DFT results

crystal & symmetry & functional & result \\
\hline
Au3Ag8 & C2/m & SevenNet-l3i5 (machine-learned potential) & Voigt–Reuss–Hill shear modulus 22.05 GPa; VRH-averaged elastic modulus E 61.81 GPa; VRH Poisson's ratio 0.402; longitudinal sound speed in the polycrystalline material 3.326 km s⁻¹; transverse acoustic velocity v_T in polycrystalline form 1.348 km s⁻¹; Debye temperature (elastic) 173.1 K \\
Yb₂Ni₄AsP₃ & Amm2, No. 38 & r2SCAN & Voigt–Reuss–Hill shear modulus 70.07 GPa; VRH-averaged elastic modulus E 178.4 GPa; ΔH_mix relative to YbNi₂P₂ (I4/mmm) and YbNi₂As₂ (I4/mmm) 4.892 meV per atom; VRH Poisson's ratio 0.273; longitudinal sound speed in the polycrystalline material 5.074 km s⁻¹; transverse acoustic velocity v_T in polycrystalline form 2.835 km s⁻¹ \\
ZrTi₃Co₂Ge₂ & Pm, No. 6 & PET-OMat-S (machine-learned potential) & Voigt–Reuss–Hill shear modulus 66.39 GPa; VRH-averaged elastic modulus E 172.0 GPa; ω_max(Γ) of the simulation cell 279.8 cm-1; VRH Poisson's ratio 0.295; longitudinal sound speed in the polycrystalline material 5.894 km s⁻¹; transverse acoustic velocity v_T in polycrystalline form 3.176 km s⁻¹ \\
Hf10Zn4AlGa & Cmmm & PET-MAD-S 1.6 (machine-learned potential) & Voigt–Reuss–Hill shear modulus 45.43 GPa; VRH-averaged elastic modulus E 119.5 GPa; ω_max(Γ) of the simulation cell 260.1 cm-1; ΔH_mix relative to Hf₅Zn₂Al (I4/mmm) and Hf₅Zn₂Ga (I4/mmm) 0.222 meV per atom; VRH Poisson's ratio 0.315; longitudinal sound speed in the polycrystalline material 3.771 km s⁻¹ \\
LaScO3 & R-3 & MACE-MPA-0 (machine-learned potential) & Voigt–Reuss–Hill shear modulus 48.63 GPa; VRH-averaged elastic modulus E 129.3 GPa; elastic stiffness coefficient c11 211.4 GPa; elastic stiffness coefficient c12 111.5 GPa; elastic stiffness coefficient c13 82.30 GPa; elastic stiffness coefficient c33 174.1 GPa \\
Hf₂TiCrN₄ & I4̄m2, No. 119 & SevenNet-0 (machine-learned potential) & Voigt–Reuss–Hill shear modulus 101.4 GPa; VRH-averaged elastic modulus E 271.9 GPa; elastic stiffness coefficient c11 482.9 GPa; elastic stiffness coefficient c12 192.9 GPa; elastic stiffness coefficient c13 163.3 GPa; elastic stiffness coefficient c33 542.8 GPa \\
BaCaO2 & P4/mmm & r2SCAN & Voigt–Reuss–Hill shear modulus 48.94 GPa; VRH-averaged elastic modulus E 124.0 GPa; ΔH_mix relative to BaO (Fm3̄m) and CaO (Fm3̄m) 207.9 meV per atom; VRH Poisson's ratio 0.267; longitudinal sound speed in the polycrystalline material 5.650 km s⁻¹; transverse acoustic velocity v_T in polycrystalline form 3.187 km s⁻¹ \\
MgZnGeO₄ & Imma, No. 74 & SevenNet-l3i5 (machine-learned potential) & Voigt–Reuss–Hill shear modulus 75.57 GPa; VRH-averaged elastic modulus E 196.1 GPa; ω_max(Γ) of the simulation cell 700.9 cm-1; ΔH_mix relative to Mg₂GeO₄ (Fd3̄m) and Zn₂GeO₄ (Fd3̄m) -2.303 meV per atom; VRH Poisson's ratio 0.297; longitudinal sound speed in the polycrystalline material 7.196 km s⁻¹ \\